Simulation summary

Compound	Symmetry	Functional	Remark	Result
LiCuGeS3	P21/m	r2SCAN+rVV10	-	mean electron mass 0.39 electron masses
Ta4Mn3Ru	Pmmm	r²SCAN	-	mean Bader charge (Ta) 0.86 e; mean Bader charge (Mn) -0.67 e; mean Bader charge (Ru) -1.45 e
Ba2PbThO6	P21/c	r²SCAN	-	nearest neighbours (Pb–O) 2.19 Å; nearest neighbours (Th–O) 2.29 Å; nearest neighbours (Ba–O) 2.72 Å
Ba4MnSn3O12	Im-3m	r2SCAN+U	-	energy above hull 41 meV/atom; density 7.06 g/cm³; formation energy with spin-orbit coupling -2.503 eV/atom
Ta2MoIr	P4/mmm	r²SCAN	-	states at the Fermi level per eV per atom of its element (Ta 5d) 0.52; states at the Fermi level per eV per atom of its element (Mo 4d) 0.26; states at the Fermi level per eV per atom of its element (Ir 5d) 0.51
Ag2SbSe2S	Cmc21	r2SCAN+rVV10	-	volume 24.5 Å³ per atom
BaCaAu2	P4/mmm	r²SCAN	-	absorption of a small sphere in water (400 to 700 nm) 29 μm²/μm³; absorption of a small sphere in water (700 to 1350 nm) 10 μm²/μm³
Ho2HgO4	C2/m	HSE06	4f levels left out	computed least direct gap 3.76 eV; computed band gap with spin-orbit coupling 3.66 eV; computed least direct gap with spin-orbit coupling 3.77 eV
Ta5W6Mo	Immm	r²SCAN	-	volume 16.6 Å³ per atom
Er2OBr3	C2/m	r2SCAN+rVV10	-	mean Bader charge (Er) 1.88 e; mean Bader charge (O) -1.46 e; mean Bader charge (Br) -0.72 e
RbPb2LaBr8	P2/m	r2SCAN+rVV10	-	mean Bader basin volume (Rb) 27.9 Å³; mean Bader basin volume (Pb) 26.2 Å³; mean Bader basin volume (La) 21.9 Å³; mean Bader basin volume (Br) 42.7 Å³
VMnGa2	P4/mmm	r²SCAN	-	interband ε2 (3 eV) 15; interband ε2 (5 eV) 10
Ba13In2	P-1	r²SCAN	-	elastic constant (C44) 5.2 GPa; elastic constant (C55) 4.9 GPa; elastic constant (C66) 6.2 GPa; elastic constant (C14) 0.9 GPa; elastic constant (C15) -1.1 GPa; elastic constant (C16) -0.7 GPa
Pt5Au3	Pmmm	r²SCAN	-	colour CIELAB (L*) 86; colour CIELAB (a*) 1; colour CIELAB (b*) 6; colour CIELAB (C*) 6
LaMgPd2In4	Amm2	r²SCAN	-	bulk modulus 78 GPa
MgIn3Bi	P-1	r2SCAN+rVV10	-	computed band gap with spin-orbit coupling 0.00 eV